Computed values

r2SCAN+rVV10 run on (101) KAl2GeAs surface [P2_1/c] finished: surface energy = 0.62 J/m2
r2SCAN meta-GGA run on Tl3SbS3 [R3m] finished: electronic permittivity by r2SCAN = 9.13
r2SCAN+rVV10 run on Be5PoTe4 [I-4m2], temperature: 300 finished: lattice thermal conductivity along c at 300 K by the Boltzmann equation in r2SCAN = 22.40 W/(m K)
r2SCAN, on the structure from r2SCANh, of the electrons alone, at long wavelengths run on CdZnSn2GeTe5 [R3m] finished: refractive index in r2SCAN = 4.207, birefringence in r2SCAN = 0.713
r2SCANh run on Mg2Ga2(CN2)5 [P1] finished: volume = 13.2 Å³/atom
DFT (PBEsol) run on (01-11) Fe3CoSi4 surface [P3] finished: surface energy = 2.69 J/m2
r2SCAN+U run on scheelite-type LuVO4 [I4_1/a] finished: density = 7.09 g/cm³, energy above competing phases = 19 meV/atom [expt.: LuVO4 (zircon-type, I41/amd): density 6.266 g/cm³ (single crystal, 296 K, X-ray density, single-crystal X-ray diffraction)]
r2SCAN meta-GGA run on Fe2Pd [Cmcm] finished: largest atomic moment = 3.16 μB, magnetisation = 1.87 T, size of the spin polarisation at Fermi level = 62 %, lead of parallel spins over the best other order = 36 meV per magnetic atom
Meep, on r2SCAN with the gap of HSE06 run on CaLaAgSeS2 [Pnma] finished: wire-grid extinction ratio at 248 nm = 37.6 dB, wire-grid transmittance at 248 nm = 42 %
r2SCAN meta-GGA run on Al3Ge [Cmcm] finished: volume = 17.9 Å³/atom
r2SCAN meta-GGA run on Li7Si2B18 [Amm2] finished: formation energy = -0.17 eV/atom
r2SCAN meta-GGA run on (321) Y4Si3 surface [I-43d] finished: surface energy = 1.33 J/m2
r2SCAN meta-GGA run on Mn3Sn2S2 [R-3m] finished: bulk modulus = 45 GPa
r2SCAN meta-GGA run on Ta3Zn2InC [Fd-3m] finished: formation energy = -0.30 eV/atom
r2SCAN meta-GGA run on (01-18) Ca2Nd2O3N surface [R-3m] finished: surface energy = 0.90 J/m2
HSE06 hybrid DFT run on Co3(C2O4)(SeO3)2 [C2/m] finished: free path beyond which half of the heat is carried at 300 K by the Boltzmann equation in HSE06 = 20.2 nm, share of the heat-carrying phonons' scattering that is by four-phonon collisions at 300 K by the Boltzmann equation in HSE06 = 20.6 %